Simulation summary

formula  symmetry  case  functional  remark  result
monoclinic ZrO2  P21/c  In on Zr's site, charge +1, spin 1, about C1 symmetry, nucleus: Zr with 7 O at 2.08 to 2.21 Å, 3.75 Å from the atom with the most spin  PBEsol on HSE06 geometries  a lower, rearranged state exists  quadrupole interaction constant eQV_zz/h for zirconium-91 -33.3 MHz; net unpaired spin inside the atomic Voronoi polyhedron -0.015 electrons
ordered Hf0.5Zr0.5O2  Pc  Y–H complex (Y_Zr–H_i), polar orthorhombic phase, Hf and Zr in alternate (001) planes, charge +1, spin 1/2, about C1 symmetry, nucleus: Zr with 7 O at 2.07 to 2.20 Å and 1 H at 2.43 Å, 3.2 Å from the atom with the most spin  HSE06 hybrid DFT  a lower, rearranged state exists  quadrupole interaction constant eQV_zz/h for zirconium-91 11.4 MHz; EFG asymmetry parameter η 0.12; net unpaired spin inside the atomic Voronoi polyhedron -0.005 electrons; PAW-sphere s spin population of the atom -0.001 electrons; integrated d spin density inside the atomic PAW sphere -0.004 electrons